First-principles data

Within GFN1-xTB (tight binding), hexagonal cobalt disilicide (CoSi2) [P6/mmm, No. 191] (at 4 GPa) is found to have an enthalpy difference with respect to the P-3m1 structure of 291.9 meV/atom.